Computed values

ωB97M-V/SMD//B3LYP-D4 gives the first intermediate in the aqueous cleavage of the Si-N bond of Si(NH2)3-NHSiH3 (a cluster model of silicon nitride) by F⁻ with NH4⁺ (3 further explicit waters, etchant at 1 mol/L, its parts already together, associative path; at this point: adduct) a Wiberg bond index of the Si–N bond to the leaving group of 0.73, an IAO partial charge of the central Si of 1.73 e, an IAO atomic charge on the departing N atom of -1.18 e and a Wiberg bond index of the newly formed Si–F bond of 0.37.

ωB97M-V/SMD//B3LYP-D4 predicts that the seventh transition state in the aqueous cleavage of the Si-N bond of Si(NH2)3-NHSiH3 (a cluster model of silicon nitride) by H2SO4 (3 further explicit waters, etchant at 1 mol/L, its parts already together, associative path; at this point: Si-N breaks) has a Wiberg bond index of the Si–N bond to the leaving group of 0.15, an IAO partial charge of the central Si of 1.75 e and an IAO atomic charge on the departing N atom of -0.99 e.

ωB97M-V/SMD//B3LYP-D4 predicts that the fifth intermediate in the aqueous cleavage of the Si-N bond of SiF2-NH in the ring SiF2NH(SiH2NH)2 (a cluster model of silicon nitride) by acid hydrolysis with H3O⁺ (3 further explicit waters, etchant at 1 mol/L, associative path; at this point: adduct) has a Wiberg bond index of the Si–N bond to the leaving group of 0.43, an IAO partial charge of the central Si of 1.94 e, an IAO atomic charge on the departing N atom of -0.95 e and a Wiberg bond index of the newly formed Si–O bond of 0.82.

ωB97M-V/SMD//B3LYP-D4 predicts that Si(NH2)F2–NH2 in aqueous solution (before any attack on the bond shown by the dash) has a Wiberg bond index of the Si–N bond to the leaving group of 0.88, an IAO partial charge of the central Si of 1.96 e, an IAO atomic charge on the departing N atom of -1.07 e, an energy of the highest occupied molecular orbital of -10.347 eV and an energy of the lowest unoccupied molecular orbital (which may be diffuse) of 0.839 eV.